Calculated properties

At the HISS level, an atomically thin sheet of RhBr3 (space group C2/m, #12) (2 layers) (remark: doubtful) shows a conduction-band effective mass of 3.89 m0.

According to r2SCAN meta-GGA, Lu2MoO6 (space group I-42m, #121) has a conduction-band effective mass of 2.64 m0.

According to PBEsol+D3, Ba3SrSn2O8 (space group Amm2) has a conduction-band effective mass of 0.37 m0.

According to DFT (PBEsol), Ca2PdH4 (space group I4/mmm, #139) has a conduction-band effective mass of 0.20 m0.

According to HSE06 hybrid DFT, InAl3As2Sb2 (space group P3m1, #156) has a conduction-band effective mass of 0.15 m0.

According to DFT-LDA, Pb4SnGeBr12 (space group C2/m, #12) has a conduction-band effective mass of 0.47 m0.

At the LAK level, KHgTlTe (space group F-43m) shows a conduction-band effective mass of 0.38 m0.

At the HISS level, Mo5S6Se4 (space group Cm, #8) (remark: doubtful) shows a conduction-band effective mass of 0.59 m0.

According to DFT (PBEsol), LiN3 (space group C2/m, #12) has a conduction-band effective mass of 1.38 m0.

At the r2SCAN+D3(BJ)+SOC level, SrIn2N2 (space group P63/mmc, #194) shows a conduction-band effective mass of 0.11 m0.

According to DFT (PBEsol), Ca4MgTeS4 (space group Immm) (remark: doubtful) has a conduction-band effective mass of 0.39 m0.

According to HISS, CrGe2F6 (space group P-1, #2) (remark: doubtful) has a conduction-band effective mass of 0.96 m0.

At the TM level, Hf2ZrSnS8 (space group Pm, #6) shows a conduction-band effective mass of 0.44 m0.

According to DFT-LDA, Al3PAs2 (space group Cmc21) (remark: doubtful) has a conduction-band effective mass of 0.31 m0.

At the r2SCAN+D3(BJ) level, a sheet of AsS2 (space group C2) (1 layer) shows a conduction-band effective mass of 1.16 m0.

According to HLE16, Mg2CdZn2Se5 (space group R3m, #160) has a conduction-band effective mass of 0.23 m0.